{"compound": "Zr2InN", "space_group": "P6_3/mmc, #194", "system": "(10-10) surface", "method": "r2SCAN meta-GGA", "non-dissociative H2 adsorption energy with the r2SCAN functional [eV]": -0.23}
{"compound": "Sc3AlN2", "space_group": "P6_3/mmc, #194", "system": "(10-10) surface", "method": "r2SCAN meta-GGA", "non-dissociative H2 adsorption energy with the r2SCAN functional [eV]": -0.10}
{"compound": "LiNi4O5", "space_group": "C2/m, #12", "system": "(31-2) surface", "method": "r2SCAN meta-GGA", "non-dissociative H2 adsorption energy with the r2SCAN functional [eV]": -0.13}
{"compound": "chalcopyrite magnesium silicon diphosphide", "system": "(110) surface", "method": "r2SCAN meta-GGA", "non-dissociative H2 adsorption energy with the r2SCAN functional [eV]": -0.14}
{"compound": "ErCoGe2", "space_group": "Cmcm", "system": "(131) surface", "method": "r2SCAN meta-GGA", "non-dissociative H2 adsorption energy with the r2SCAN functional [eV]": -0.69}
{"compound": "CrTiN2", "space_group": "R-3m, #166", "system": "(10-14) surface", "method": "r2SCAN meta-GGA", "non-dissociative H2 adsorption energy with the r2SCAN functional [eV]": -0.13}
{"compound": "eta-carbide Mo3Mn3C", "system": "(111) surface", "method": "r2SCAN meta-GGA", "non-dissociative H2 adsorption energy with the r2SCAN functional [eV]": -0.40}
{"compound": "Sc3ZrN4", "space_group": "Cmmm", "system": "(201) surface", "method": "r2SCAN meta-GGA", "non-dissociative H2 adsorption energy with the r2SCAN functional [eV]": -0.10}
{"compound": "Cu2MgSiTe3S", "space_group": "Cm", "system": "(010) surface", "method": "r2SCAN meta-GGA", "non-dissociative H2 adsorption energy with the r2SCAN functional [eV]": -0.13}
{"compound": "V3GaN", "space_group": "Cmcm", "system": "(130) surface", "method": "r2SCAN meta-GGA", "non-dissociative H2 adsorption energy with the r2SCAN functional [eV]": -0.50}
{"compound": "Gd2Tl3Sn3", "space_group": "Pmmm", "system": "(112) surface", "method": "r2SCAN meta-GGA", "non-dissociative H2 adsorption energy with the r2SCAN functional [eV]": -0.20}
{"compound": "Ti2ZnN", "space_group": "Cmcm, #63", "system": "(001) surface", "method": "r2SCAN meta-GGA", "non-dissociative H2 adsorption energy with the r2SCAN functional [eV]": -0.25}